We ran ωB97M-V//ωB97X-D3(BJ) on the gas-phase dissociation GeH(OH)2⁻ → GeH(OH)⁻ + OH (remark: not checked against measurements) and found that its dissociation energy D_0 is 4.10 eV. When the gas-phase dissociation BMeCl2⁺ → BMeCl⁺ + Cl is calculated with ωB97M-V//ωB97X-D3(BJ) (remark: not checked against measurements), the dissociation energy D_0 is 0.93 eV. We ran ωB97M-V//ωB97X-D3(BJ) on Cl⁻ formation from gas-phase RuCl2Br2⁻ by neutral loss of RuClBr2 (remark: not checked against measurements) and found that its dissociation energy D_0 is 2.98 eV. We ran ωB97M-V//ωB97X-D3(BJ) on H atom loss from gas-phase RuH2(PF3)4⁻ to give RuH(PF3)4⁻ (remark: not checked against measurements) and found that its dissociation energy D_0 is 0.48 eV. We ran ωB97M-V//ωB97X-D3(BJ) on the gas-phase dissociation GaMe⁺ → Ga⁺ + CH3 (remark: not checked against measurements) and found that its dissociation energy D_0 is 0.77 eV. When the gas-phase dissociation Ti(NMe2)2⁺ → Ti(NMe2) + NMe2⁺ is calculated with ωB97M-V//ωB97X-D3(BJ) (remark: not checked against measurements; a ground state's spin is unsure; the ion is taken intact, though it has a lower isomer), the dissociation energy D_0 is 6.58 eV. We ran ωB97M-V//ωB97X-D3(BJ) on the AsH⁺ + I dissociation pathway of isolated AsHI⁺ (remark: not checked against measurements) and found that its dissociation energy D_0 is 2.90 eV. We ran ωB97M-V//ωB97X-D3(BJ) on the gas-phase dissociation VI3⁻ → VI2 + I⁻ (remark: not checked against measurements; unsure, as CCSD(T) disagrees) and found that its dissociation energy D_0 is 2.55 eV. When the breakup of the loosely bound anionic complex NH2Cl⁻ into free H⁻ and neutral NHCl in vacuum is calculated with ωB97M-V//ωB97X-D3(BJ) (remark: not checked against measurements), the dissociation energy D_0 is 4.54 eV. When the gas-phase dissociation Ru(CO)(N2)⁺ → Ru(CO)⁺ + N2 is calculated with ωB97M-V//ωB97X-D3(BJ) (remark: not checked against measurements), the dissociation energy D_0 is 0.90 eV. When O atom loss from gas-phase OCH3⁻ to give CH3⁻ (parent molecule: methoxy radical) is calculated with ωB97M-V//ωB97X-D3(BJ) (remark: not checked against measurements), the dissociation energy D_0 is 5.34 eV. When the gas-phase fragmentation of precursor ion VO2(OH)⁺ to product ion VO2⁺ and neutral OH is calculated with ωB97M-V//ωB97X-D3(BJ) (remark: not checked against measurements; the double hybrid and the other functionals disagree), the dissociation energy D_0 is 2.56 eV. We ran ωB97M-V//ωB97X-D3(BJ) on the gas-phase dissociation GaMe2F⁻ → GaMeF + CH3⁻ (remark: not checked against measurements) and found that its dissociation energy D_0 is 3.31 eV. When the gas-phase dissociation AlMe2(acac)⁻ → AlMe(acac)⁻ + CH3 (acac: acetylacetonato) is calculated with ωB97M-V//ωB97X-D3(BJ) (remark: not checked against measurements; a ground state's spin is unsure), the dissociation energy D_0 is 3.79 eV. When the gas-phase dissociation InH2⁻ → InH⁻ + H is calculated with ωB97M-V//ωB97X-D3(BJ) (remark: not checked against measurements), the dissociation energy D_0 is 2.55 eV. We ran ωB97M-V//ωB97X-D3(BJ) on Cl⁻ formation from gas-phase HfCl3(O2CH)⁻ by neutral loss of HfCl2(O2CH) (remark: not checked against measurements) and found that its dissociation energy D_0 is 2.62 eV. When the unimolecular dissociation pathway TiCl3(NC4H8)⁻ → NC4H8⁻ + TiCl3 in vacuum (ligand: pyrrolidino) is calculated with ωB97M-V//ωB97X-D3(BJ) (remark: not checked against measurements), the dissociation energy D_0 is 4.69 eV. When the gas-phase dissociation Rh(MeCp)(C2H4)⁻ → Rh(MeCp)⁻ + C2H4 is calculated with ωB97M-V//ωB97X-D3(BJ) (remark: not checked against measurements), the dissociation energy D_0 is 2.22 eV. When the gas-phase dissociation CHFBr2⁻ (in loosely held pieces) → CFBr2⁻ + H is calculated with ωB97M-V//ωB97X-D3(BJ) (remark: not checked against measurements), the dissociation energy D_0 is 2.79 eV. When NbCl4⁺ → Cl⁺ + NbCl3 in the gas phase is calculated with ωB97M-V//ωB97X-D3(BJ) (remark: not checked against measurements), the dissociation energy D_0 is 9.12 eV. When the gas-phase dissociation GeF2Br⁻ → GeF2⁻ + Br is calculated with ωB97M-V//ωB97X-D3(BJ) (remark: not checked against measurements), the dissociation energy D_0 is 4.08 eV. When bond cleavage in isolated Ru(CO)3(NH3)⁻ giving Ru(CO)2(NH3)⁻ + CO is calculated with ωB97M-V//ωB97X-D3(BJ) (remark: not checked against measurements), the dissociation energy D_0 is 1.61 eV. We ran ωB97M-V//ωB97X-D3(BJ) on H⁻ formation from gas-phase InHF2⁻ by neutral loss of InF2 (remark: not checked against measurements) and found that its dissociation energy D_0 is 3.68 eV. When Br⁻ formation from gas-phase MoCl3Br2⁻ by neutral loss of MoCl3Br is calculated with ωB97M-V//ωB97X-D3(BJ) (remark: not checked against measurements), the dissociation energy D_0 is 2.22 eV.